| crystal | symmetry | method | ρ(300 K) for 8 nm × 8 nm wire [μΩ cm] |
|---|---|---|---|
| trigonal Sc2TiN3 | P-3m1, No. 164 | DFT-PBEsol | 30.7 |
| tetragonal Hf2Si | I4/mcm, No. 140 | DFT-PBEsol | 20.8 |
| orthorhombic HoRu2SiC | Cmcm, No. 63 | DFT-PBEsol | 40.1 |
| η2-CuAl | - | DFT-PBEsol | 17.0 |
| Ti2Rh6H | Fm-3m | DFT-PBEsol | 18.1 |
| ZrNbTc | P4/nmm | DFT-PBEsol | 26.0 |
| orthorhombic Au3In | Pmmn, No. 59 | DFT-PBEsol | 18.0 |
| PdIn | Pm-3m | DFT-PBEsol | 24.0 |